DFT results

reaction Ir(C2H4)2(acac)* + O* → Ir(CH3C(O)CC(CH3)O)(C2H4)2* + OH* on Ir(111), acac: acetylacetonate by harmonic transition-state theory on RPBE//rev-vdW-DF2 (remark: the barrier may be too low, as DFT didn't follow the whole path) → common logarithm of the rate constant of the forward reaction in s⁻¹ per site, at 200 °C and unit coverages -1.3, common logarithm of the rate constant of the forward reaction in s⁻¹ per site, at 300 °C and unit coverages 1.3, common logarithm of the rate constant of the forward reaction in s⁻¹ per site, at 400 °C and unit coverages 3.2, log10(k_rev/s⁻¹) at 300 °C, per site at unit coverages -2.2